HISS run on orthorhombic zirconium palladium antimonide ZrPdSb (#62) finished: DOS within ~0.4 eV of E_F = 0.346 states/eV per atom
r²SCAN run on tetragonal intermetallic Ti4AgZn (#123) finished: E_f = -0.12 eV/atom
r²SCAN run on monoclinic vanadium nickel germanide VNiGe (#11) finished: length of lattice vector a = 2.762 Å, b-axis length = 4.045 Å, unit-cell parameter c = 6.776 Å, mass density = 8.041 g/cc, average distance from each atom to its closest neighbor = 2.417 Å, conventional-cell β = 96.00 degrees
LDA run on trigonal Ta2Mo2S5Se3 (#156), Ta-site Sc (next to 3 S and 3 Se), 1-in-6 replacement finished: DOS within ~0.4 eV of E_F = 0.336 states/eV per atom
PET-OMAD-S (machine-learned potential) run on cubic magnesium beryllium mercury sulfide MgBeHg6S8 (#216) finished: aggregate shear-wave velocity V_S = 1.627 km/s, θ_D from elastic constants = 191.3 K
r²SCAN run on monoclinic Sc3AsSe2 (#12), (010) slab, slab thickness = 5.7 Å finished: surface energy = 1.27 J/m²
HSE12 run on monoclinic intermetallic CoRu3Ag6Cu6 (#6) finished: DOS within ~0.4 eV of E_F = 0.305 states/eV per atom, spin polarisation in the vicinity of the Fermi level = -20.89 %, maximum site-projected spin moment = 2.470 Bohr magnetons
N12 run on rhombohedral lithium tin bismuth telluride LiSn3BiTe5 (#160), (11-20) slab, slab thickness = 8.8 Å (remark: doubtful: it includes the strain energy of another functional's geometry) finished: surface energy = 0.18 J/m²
HSEsol run on hexagonal Fe6SiGe2 (#189), (10-10) slab, slab thickness = 16.7 Å finished: theoretical band gap = 0.00 eV
r2SCAN+D3(BJ)-ATM run on Na2ZnPH (P21/m), (100) surface, 12.0 Å film finished: surface energy = 0.42 J/m²
LDA run on tetragonal intermetallic Ca5Ag (#123), (110) slab, slab thickness = 10.6 Å (remark: doubtful) finished: DOS within ~0.2 eV of E_F = 0.990 states/eV per atom
r²SCAN run on Y2Co12P7 (P-6), Ta substituting for Y (15-fold site), 1 in 4 finished: average bond length at the dopant site (15 nearest neighbors) = 2.834 Å
r²SCAN run on Sc4CS3 (I4/mmm), (100) surface, 5.0 Å film finished: surface energy = 0.68 J/m²
HISS run on trigonal mercury zinc sulfide HgZn3S4 (#156), (11-20) slab, slab thickness = 3.9 Å finished: theoretical band gap = 3.82 eV
HSE06 run on K2TlCl3 (Immm) finished: E_f = -1.75 eV/atom
r2SCAN+D4 run on orthorhombic SiSe (silicon monoselenide) (#36), 2D sheet, 1-layer finished: electron affinity = 4.12 eV
HSE12 run on tetragonal intermetallic ZrTaIr6 (#123), neutral Zr-on-Ta antisite defect, 32-atom supercell finished: DOS within ~0.4 eV of E_F = 0.331 states/eV per atom
r2SCAN+rVV10 run on tetragonal intermetallic Nb8Ni (#139), (110) slab, slab thickness = 20.3 Å finished: DOS within ~0.2 eV of E_F = 1.048 states/eV per atom
PBEsol run on MgC2 (magnesium acetylide), (110) slab, thickness ≈ 14 Å finished: valence band maximum below the vacuum level = 6.36 eV
HISS run on tetragonal intermetallic FeCoNi3 (#107), (110) slab, slab thickness = 6.9 Å (remark: doubtful: the cells may be in different spin or electronic states, so their differences needn't come from the stated change) finished: work function = 4.09 eV
LDA run on trigonal V2CrS4Se2 (#156), Se-site P (site 2 of 2), 1-in-8 replacement (remark: doubtful: it includes the strain energy of another functional's geometry) finished: substitution energy E_sub = 1.43 eV
PET-MAD-S 1.6+D3(BJ) (machine-learned potential) run on monoclinic Sb6S2Te7 (#12) finished: volume = 31.0 Å^3/atom
HSEsol run on monoclinic Cs5H4Br (#12), (010) slab, slab thickness = 9.1 Å finished: theoretical direct band gap = 3.142 eV
r2SCAN+D4 run on triclinic AlBAs2 (#1), neutral H interstitial defect, 24 atoms per supercell, pure elements as reference finished: energy of formation = 1.43 eV
HSE06 run on monoclinic yttrium scandium aluminum oxide Y2ScAlO6 (#14) finished: minimum interatomic distance = 1.907 Å
HSE06 run on Cd4SSe3 (P3m1), Hg substituting for Cd (site 3 of 8), 1 in 24 (remark: doubtful: it includes the strain energy of another functional's geometry) finished: substitution energy E_sub = 0.92 eV
PET-MAD-S 1.6 (machine-learned potential) run on orthorhombic Hf2TiIr2PdZnIn2 (#38) finished: K_0 = 145 GPa
r²SCAN run on trigonal intermetallic Fe3Co3Ni4 (#156), Co-site Zn (next to 6 Co, 3 Fe and 3 Ni), 16.7% Zn doping finished: DOS within ~0.4 eV of E_F = 0.768 states/eV per atom, spin polarisation in the vicinity of the Fermi level = -62.99 %, total spin moment m_s of the cell = 30.54 Bohr magnetons, maximum site-projected spin moment = 2.841 Bohr magnetons
WC run on stannite Cu2ZnGeTe4, Zn-site Co, 1-in-4 replacement (remark: doubtful: the moment doesn't fit the electron count, so bands are partly filled on this k-mesh) finished: total spin moment m_s of the cell = 2.46 Bohr magnetons, maximum site-projected spin moment = 1.887 Bohr magnetons
B1WC run on monoclinic Pb3Sn2S3Te2 (#8), neutral missing Sn atom (next to 4 S and 2 Te), 30-atom supercell finished: theoretical E_LUMO − E_HOMO = 0.789 eV
PBEsol run on tetragonal strontium calcium telluride SrCaTe4 (#125), (100) slab, slab thickness = 6.8 Å finished: electron affinity = 4.02 eV
PBEsol run on monoclinic Y4Si3Ge3 (#8) finished: DOS within ~0.4 eV of E_F = 0.340 states/eV per atom, ΔH_mix relative to Y2Ge3 (Immm) and Y2Si3 (Immm) = 5.079 meV/atom